Compound, System, Functional, Remark, Quadrupole coupling C_Q of ¹⁷O [MHz], Field-gradient asymmetry η
amorphous InGaZnO4 of low density (5.24 g/cm³), "O atom (of a hydroxyl; neighbours In at 2.13 Å (which has 5 O), In at 2.19 Å (6 O); H at 0.987 Å; 0.99 Å from the defect) at interstitial H (charge +1; as a hydroxyl; nearest metals In at 2.6 Å, In at 2.6 Å, In at 2.9 Å, Ga at 3.1 Å and In at 3.1 Å)", LAK on r2SCAN geometries, such values missed their lab check; a learned potential made the glass, 6.39, 0.69